Computed values

α-Al<sub>2</sub>O<sub>3</sub>(0001) (hydroxylated, 15.3 μ-OH/nm²), ordered monolayer of the aminosilane C15H35NSi (O-H* + R-SiMe2(NMe2) → O-SiMe2R* + HNMe2, R = undecyl), packing density 2.56 molecules/nm², 2 per supercell
functional: r2SCAN+rVV10 on rev-vdW-DF2 geometries
remark: this kind of calculation missed its lab check; such changes were mostly too negative
surface-dipole contribution to the work function change on coating (vacuum-level step, no band bending): 0.32 eV

(0001) face of bare cobalt, ordered monolayer of the carboxylic acid C13H26O2 (R-COOH → RCOO* + ½ H2, R = dodecyl), packing density 4.76 molecules/nm², 1 per supercell
functional: r2SCAN+rVV10 on rev-vdW-DF2 geometries
remark: this kind of calculation missed its lab check; such changes were mostly too negative
coating-induced work function change: -1.65 eV

bare W(110), ordered monolayer of the alcohol C12H26O (R-OH → RO* + ½ H2, R = dodecyl), 4.04 molecules per nm², 2 per cell
functional: rev-vdW-DF2
remark: this kind of calculation missed its lab check; such changes were mostly too negative
coating-induced work function change: -2.31 eV

bare monoclinic HfO2(-111), ordered monolayer of the thiol C2H6S (R-SH → RS* + H*, R = ethyl, H* on a surface anion), 4.58 molecules per nm², 2 per cell
functional: optB88-vdW on rev-vdW-DF2 geometries
remark: this kind of calculation missed its lab check; such changes were mostly too negative; protons moved, so the layer isn't quite the equation's product
surface-dipole contribution to the work function change on coating (vacuum-level step, no band bending): -0.95 eV

(100) face of bare copper, ordered monolayer of the sulfonic acid C12H26O3S (R-SO3H → RSO3* + ½ H2, R = dodecyl), packing density 4.51 molecules/nm², 2 per supercell
functional: r2SCAN+rVV10 on rev-vdW-DF2 geometries
remark: this kind of calculation missed its lab check; such changes were mostly too negative
coating-induced work function change: -1.19 eV

(110) face of bare molybdenum, ordered monolayer of the thiol C10H5F17S (R-SH → RS* + ½ H2, R = 1H,1H,2H,2H-perfluorodecyl), packing density 3.58 molecules/nm², 1 per supercell
functional: BEEF-vdW on rev-vdW-DF2 geometries
remark: this kind of calculation missed its lab check; such changes were mostly too negative
coating-induced work function change: 0.12 eV

bare Ir(111), ordered monolayer of the phosphonic acid C8H19O3P (R-PO(OH)2 → RPO3H* + ½ H2, R = octyl), 4.49 molecules per nm², 2 per cell
functional: rev-vdW-DF2
remark: this kind of calculation missed its lab check; such changes were mostly too negative
coating-induced work function change: -2.43 eV

bare (100)-oriented TiN surface, ordered monolayer of the carboxylic acid C5H10O2 (R-COOH → RCOO* + ½ H2, R = butyl), packing density 3.2 molecules/nm², 2 per supercell
functional: r2SCAN+rVV10 on rev-vdW-DF2 geometries
remark: this kind of calculation missed its lab check; such changes were mostly too negative
coating-induced work function change: 0.31 eV

pristine anatase TiO<sub>2</sub>(101), ordered monolayer of the thiol C11H22S (R-SH → RS* + H*, R = undec-10-enyl, H* on a surface anion), packing density 2.58 molecules/nm², 1 per supercell
functional: r2SCAN+rVV10 on rev-vdW-DF2 geometries
remark: this kind of calculation missed its lab check; such changes were mostly too negative; protons moved, so the layer isn't quite the equation's product
surface-dipole contribution to the work function change on coating (vacuum-level step, no band bending): -1.16 eV

(0001) face of bare ruthenium, ordered monolayer of the carboxylic acid C11H5F17O2 (R-COOH → RCOO* + ½ H2, R = 1H,1H,2H,2H-perfluorodecyl), packing density 3.17 molecules/nm², 2 per supercell
functional: optB88-vdW on rev-vdW-DF2 geometries
remark: this kind of calculation missed its lab check; such changes were mostly too negative; noisy by about 0.05 eV
coating-induced work function change: -0.02 eV

bare m-WO<sub>3</sub>(001) surface, ordered monolayer of the carboxylic acid C12H24O2 (R-COOH → RCOO* + H*, R = undecyl, H* on a surface anion), packing density 1.84 molecules/nm², 1 per supercell
functional: optB88-vdW on rev-vdW-DF2 geometries
remark: this kind of calculation missed its lab check; such changes were mostly too negative; protons moved, so the layer isn't quite the equation's product
surface-dipole contribution to the work function change on coating (vacuum-level step, no band bending): -1.29 eV

bare m-ZrO<sub>2</sub>(-111) surface, ordered monolayer of the thiol C2H6S (R-SH → RS* + H*, R = ethyl, H* on a surface anion), packing density 2.25 molecules/nm², 1 per supercell
functional: r2SCAN+rVV10 on rev-vdW-DF2 geometries
remark: this kind of calculation missed its lab check; such changes were mostly too negative
surface-dipole contribution to the work function change on coating (vacuum-level step, no band bending): -0.73 eV